* SrN₂ [#139], (110) face, slab thickness = 13.6 Å: DFT-LDA surface energy 0.64 J/m²
* Fe₃Co [#65], (010) face, slab thickness = 6.0 Å: MACE-MPA-0 (machine-learned potential) surface energy 2.42 J/m²
* Hf₃Ge₂ [#127], (100) face, slab thickness = 10.6 Å: PET-OMat-S (machine-learned potential) surface energy 2.08 J/m²
* TiVSi₄ [#13], (001) face, slab thickness = 4.1 Å: revPBE (remark: doubtful: it includes the strain energy of another functional's geometry) surface energy 2.07 J/m²
* ordered InP₀.₅As₀.₅ [#156], (112̄0) face, slab thickness = 6.3 Å: PET-MAD-S 1.6 (machine-learned potential) surface energy 0.62 J/m²
* 2H-AlN, (101̄0) face, slab thickness = 10.8 Å: PBEsol+D3(BJ) (remark: doubtful: it includes the strain energy of another functional's geometry) surface energy 2.95 J/m²
* tetragonal BaNi₂As₂, (100) face, slab thickness = 8.3 Å: PET-OMat-S (machine-learned potential) surface energy 0.53 J/m²
* CuPt-ordered GaP₀.₅As₀.₅ [#160], (112̄0) face, slab thickness = 4.0 Å: GGA-PBEsol surface energy 0.71 J/m²
* rock-salt CaSe [#225], (001) face, slab thickness = 14.7 Å: SevenNet-0 (machine-learned potential) surface energy 0.32 J/m²
* rock-salt NbC [Fm-3m], (001) surface, 13.4 Å film: GGA-PBEsol (remark: doubtful: it includes the strain energy of another functional's geometry) surface energy 1.68 J/m² [experiment: NbC (Fm-3m): mean surface energy = 2.35 J/m²]
* GaAl₂P₃ [#156], (112̄0) face, slab thickness = 5.8 Å: PET-OMAD-S (machine-learned potential) surface energy 1.02 J/m²
* beta-Nb₂N, (101̄0) face, slab thickness = 9.1 Å: revPBE (remark: doubtful: it includes the strain energy of another functional's geometry) surface energy 2.62 J/m²
* ordered ZnSe₀.₄Te₀.₆ [#160], (112̄0) face, slab thickness = 6.4 Å: PET-MAD-S 1.6 (machine-learned potential) surface energy 0.38 J/m²
* arsenopyrite FeAsS, (001) face, slab thickness = 10.5 Å: PW91 (remark: doubtful: it includes the strain energy of another functional's geometry) surface energy 1.32 J/m²
* theta-Al₂O₃, (001) face, slab thickness = 11.0 Å: PBEsol+D3 (remark: doubtful: it includes the strain energy of another functional's geometry) surface energy 2.22 J/m² [experiment: Al2O3 (phase not stated): mean surface energy = 0.905 J/m² (polycrystal)]
* ordered Hf₀.₅Zr₀.₅O₂ [#65], (100) face, slab thickness = 6.8 Å: GGA-PBEsol surface energy 0.87 J/m²
* Cu3Au-type TiPt₃, (111) face, slab thickness = 13.5 Å: optB88-vdW (remark: doubtful: it includes the strain energy of another functional's geometry) surface energy 1.98 J/m²
* rock-salt PbSe [Fm-3m], (110) surface, 8.8 Å film: PET-MAD-S 1.6 (machine-learned potential) surface energy 0.28 J/m²
* orthorhombic YMnO₃ [#62], (100) face, slab thickness = 11.2 Å: GGA-PBEsol surface energy 1.10 J/m²
* ZnSiN₂ [#160], (112̄0) face, slab thickness = 7.6 Å: DFT-LDA (remark: doubtful: it includes the strain energy of another functional's geometry) surface energy 1.68 J/m²
* γ-Ni, (001) face, slab thickness = 3.5 Å: GGA-PBEsol surface energy 2.58 J/m² [experiment: Ni (Fm-3m): mean surface energy = 1.94 J/m² (at melting point, in vacuum, zero creep)]
* Nb2C [P-3m1], (11-20) surface, 4.7 Å film: GGA-PBE surface energy 2.95 J/m²
* Ca₂Au₂Pb [#127], (100) face, slab thickness = 7.8 Å: PET-MAD-S 1.6 (machine-learned potential) surface energy 0.81 J/m²
* zinc-blende CdTe, (110) face, slab thickness = 7.0 Å: revPBE+D3(BJ) (remark: doubtful: it includes the strain energy of another functional's geometry) surface energy 0.44 J/m²